Simulation summary

Formula & Case & Functional & Remark & Result \\
\hline
free-standing Hf$_{0.5}$Zr$_{0.5}$O$_2$ slab (parent phase: polar orthorhombic Pca21, orientation: (111), cation layers: 10) & polarization along c, alternating Hf and Zr planes, 1 F⁻ adsorbed on the positive surface and as many O replaced by F on the negative surface per 45 Å² cell & one-shot HSE06 on r2SCAN+rVV10 orbitals and geometries & not checked against measurements; the k-mesh can miss a band edge & ionization energy at the positive polar face 8.12 eV; IP on the negative side of the polarization 7.29 eV; electron affinity χ of the positively poled surface 2.98 eV; electron affinity (negative polarization face) 2.14 eV; computed band gap (counting any surface states) 5.1 eV \\
amorphous In-Ga mixed oxide with a molar In-to-Ga ratio of 1:2 & O atom (bonded to 3 Ga; 3.56 Å from the defect) at interstitial H (charge +1; as a hydroxyl; nearest metals Ga at 2.5 Å, Ga at 2.7 Å, Ga at 2.7 Å, In at 2.7 Å and Ga at 3.3 Å) & r2SCAN & not checked against measurements; a learned potential made the glass; without the cell's charged background, about 0.2 eV higher per unit of positive charge; with the core hole its sign may differ & initial-state O 1s core-level shift (CLS) from the mean O binding energy in the defect-free film 0.25 eV; defect-induced initial-state shift in the O 1s binding energy of the same atom 0.02 eV \\
amorphous In-Ga-Zn oxide (In:Ga:Zn = 5:1:3) & O atom (bonded to 2 In and 2 Zn; 2.99 Å from the defect) at an O vacancy with one H 3.0 Å away (charge -1; as H on metal; the missing O was bonded to 1 Ga and 2 Zn; the metals nearest to the vacant site are Ga at 1.6 Å, Zn at 1.7 Å, Zn at 2.0 Å, Zn at 3.0 Å and Zn at 3.2 Å) & r2SCAN & not checked against measurements; a learned potential made the glass; it may ionize in a larger cell; metals trap two of the electrons, and in HSE06 such forms are almost never as stable as charge +1; without the cell's charged background, about 0.2 eV higher per unit of positive charge; with the core hole its sign may differ & initial-state O 1s core-level shift (CLS) from the mean O binding energy in the defect-free film 0.16 eV; defect-induced initial-state shift in the O 1s binding energy of the same atom -0.09 eV \\
amorphous In-Ga mixed oxide with a molar In-to-Ga ratio of 1:5 & O atom (bonded to 3 Ga at 1.82 to 2.00 Å), pristine structure from quench run 4 & r2SCAN with semicore states & such values missed their lab check; a learned potential made the glass & nuclear quadrupole coupling constant C_Q of ¹⁷O 4.84 MHz \\